{"formula": "Co3Ni", "sg": "P-6m2", "xc": "PBEsol", "theoretical bandgap [eV]": 0.0}
{"formula": "SrGa6", "sg": "P4/nbm", "xc": "HSE06", "density of states within about 0.4 eV of the Fermi energy [states/eV per atom]": 0.201}
{"formula": "B1 LaTe", "xc": "WC", "density of states within about 0.4 eV of the Fermi energy [states/eV per atom]": 0.715}
{"formula": "In2GaP2Sb", "sg": "Imm2", "case": "germanium-on-gallium substitution (GeGa), site fraction 1/5", "xc": "r2SCAN", "cell parameter a [Å]": 4.245, "lattice constant b [Å]": 12.60, "unit-cell parameter c [Å]": 6.024, "average nearest-neighbor distance at the 4-coordinate dopant site [Å]": 2.534, "relative change in mean atomic volume [%]": 0.991}
{"formula": "LaPdAs", "sg": "P63/mmc", "xc": "PET-OMAD-S (machine-learned potential)", "atomic volume [A^3/atom]": 22}
{"formula": "MoPt2", "sg": "Immm", "case": "(110) surface, 11.3 Å film", "xc": "r2SCAN", "vacuum work function [eV]": 5.3}
{"formula": "AgHS", "sg": "Aem2", "xc": "rVV10", "atomic volume [A^3/atom]": 19}
{"formula": "Ag2TeCl6", "sg": "R-3", "case": "sheet, 1 layer", "xc": "r2SCAN+D3(BJ)", "remark": "doubtful", "cleavage energy [J m-2]": 0.2}
{"formula": "Ca2CuO3", "sg": "Immm", "case": "indium-on-copper substitution (InCu), site fraction 1/5", "xc": "HSE06", "density of states within about 0.4 eV of the Fermi energy [states/eV per atom]": 0.111}
{"formula": "Cs2KMoBr4Cl2", "sg": "I4/mmm", "xc": "LDA", "theoretical bandgap [eV]": 0.9}
{"formula": "HfCo2NiSi5", "sg": "P3m1", "case": "neutral N interstitial, 36-atom cell", "xc": "MS0", "density of states within about 0.4 eV of the Fermi energy [states/eV per atom]": 0.366}
{"formula": "Ti3Ir2CuGaAl2", "sg": "Amm2", "case": "neutral gallium on the aluminum site (GaAl), 27-atom simulation cell, with respect to the elemental phases", "xc": "SevenNet-0 (machine-learned potential)", "energy of formation [eV]": 0.3}